Computed values

Q: What does optB86b-vdW give for Sr2Ru4Si3Ge (Amm2)?
A: The density of states N(E) averaged over approximately E$_{F}$ ± 0.2 eV is 0.389 states/eV per atom.

Q: What does PET-OMat-S+D3(BJ) (machine-learned potential) give for Ba4CaS5 (I4/mmm)?
A: The elastic stiffness coefficient c$_{44}$ is 18.17 GPa, the Poisson's ratio (Voigt–Reuss–Hill average) is 0.259, the polycrystalline P-wave velocity is 4.478 km/s, the transverse sound velocity v$_{t}$ of the polycrystalline aggregate is 2.555 km/s and the Debye characteristic temperature from elastic data is 269.6 K.